DFT results

r²SCAN+rVV10 predicts that a freestanding sheet of Y2CI2 (P-3m1) (3L) has a conduction-band effective mass of 0.35 mₑ.

N12-SX predicts that potassium germyl (P21/m) (remark: doubtful) has a conduction-band effective mass of 0.61 mₑ.

r2SCAN gives CaMnCl6 (C2) a conduction-band effective mass of 1.69 mₑ.

r²SCAN+rVV10 predicts that RhSnTe (P21/c) (remark: doubtful: the gap is so narrow that the bands may be inverted) has a conduction-band effective mass of 0.35 mₑ.

rVV10 predicts that a freestanding sheet of indium sulfide (Pbam) (thickness 1 layer) has a conduction-band effective mass of 0.33 mₑ.

PBEsol predicts that LuSc3C2F4 (Cm) (remark: doubtful) has a conduction-band effective mass of 0.58 mₑ.

HSE06+D3(BJ) gives TeAsCl (P3m1) a conduction-band effective mass of 0.21 mₑ.

r²SCAN+D3(BJ) predicts that a freestanding sheet of GeBiTe3 (P-31m) (4L) (remark: doubtful) has a conduction-band effective mass of 0.25 mₑ.

r²SCAN+D3(BJ) predicts that BaBiSbB2O7 (R3) has a conduction-band effective mass of 0.62 mₑ.

HSE06 gives Sc4SbAs3O12 (R3m) a conduction-band effective mass of 0.86 mₑ.

r2SCAN predicts that K4AuCuP2 (C2/m) has a conduction-band effective mass of 0.36 mₑ.

MS1 predicts that Sr2CaIn2As4 (C2/m) has a conduction-band effective mass of 0.33 mₑ.

r²SCAN+rVV10 gives ordered Ga2Se1.5Te1.5 (Cm) a conduction-band effective mass of 0.21 mₑ.

PBEsol gives InLaSe3 (P21/m) a conduction-band effective mass of 0.25 mₑ.

PBEsol gives Hg4N2ICl (P63/mmc) a conduction-band effective mass of 0.27 mₑ.

LDA predicts that a freestanding sheet of SiAsS (P-1) (thickness 1 layer) has a conduction-band effective mass of 0.30 mₑ.